Computed values

a-HfO2 slab with 6.7 surface OH per nm², reaction O-H* + Ru(tmm)(CO)3 → O-Ru(CO)3(tmm·H)* (Ru(tmm)(CO)3 = tricarbonyl(trimethylenemethane)ruthenium) at a full inhibitor layer of butanethiol (bound by BuSH + OH* → C4H9S* + H2O; 3.3 per nm²), 10 Pa gas pressure, 1.19 nm² cell; transition-state theory on optB88-vdW//r²SCAN+rVV10 (remark: not checked against measurements; from a constrained structure, not a true saddle; one patch of a glass that a learned potential made; the product can fall back, so it assumes a further step that takes 1 s; the true top may be higher; with estimated vibrations); log10 of the net rate per site in s⁻¹, ignoring competing reactions (150 °C) -23.2; log10 of the net rate per site in s⁻¹, ignoring competing reactions (250 °C) -21.5; log10 of the net rate per site in s⁻¹, ignoring competing reactions (350 °C) -20.4
single Mo adatom on the Cu(111) surface whose outermost layer is one-quarter Ta; PBEsol (remark: the same calculation in r2SCAN+rVV10 missed its lab check on metal adatoms; the adatom is metastable, as it's lower once it enters or rearranges the surface; the adatom is partly embedded, or the surface buckles under it; functionals disagree on its spin; the added element's arrangement is assumed); adsorption energy from the free atom (negative if bound) -4.407 eV
bare TiN(100), reaction TiCl4 → TiCl3* + Cl* at a full inhibitor layer of acetic acid (bound by AcOH → C2H3O2* + ½ H2; 5.6 per nm²), less one molecule per cell,, 1.78 nm² cell, gas at 10 Pa; transition-state theory on optB88-vdW//r²SCAN+rVV10 (remark: not checked against measurements; from a constrained structure, not a true saddle; the product can fall back, so it assumes a further step that takes 1 s; with estimated vibrations); log10 of the net rate per site in s⁻¹, ignoring competing reactions (150 °C) -4.6; log10 of the net rate per site in s⁻¹, ignoring competing reactions (250 °C) -3.6; log10 of the net rate per site in s⁻¹, ignoring competing reactions (350 °C) -3.6
amorphous In-Ga-Zn-O (In:Ga:Zn = 2:1:1), O atom (bonded to 2 In and 2 Ga; 3.24 Å from the defect) at interstitial H (charge -1; as a hydroxyl; nearest metals In at 2.8 Å, In at 2.8 Å, In at 2.9 Å, In at 3.0 Å and In at 3.1 Å); LAK on r²SCAN geometries (remark: such values missed their lab check; a learned potential made the glass; it may ionize in a larger cell; metals trap two of the electrons, and in HSE06 such forms are almost never as stable as charge +1; includes a lasting rearrangement of the glass); quadrupole coupling C_Q of ¹⁷O 3.91 MHz